Calculated properties

monoclinic Ba8In8O19 [Cm, no. 8] / r2SCAN / formation energy: -2.3 eV atom⁻¹
Sr4TiTa3O12 [P4/mmm] / r2SCAN / formation energy: -3.2 eV atom⁻¹
orthorhombic Hf2ZrO6 [Imma, no. 74] / r2SCAN / formation energy: -3.7 eV atom⁻¹
tetragonal InGaTe5 [I-4, no. 82] / r2SCAN / formation energy: -0.3 eV atom⁻¹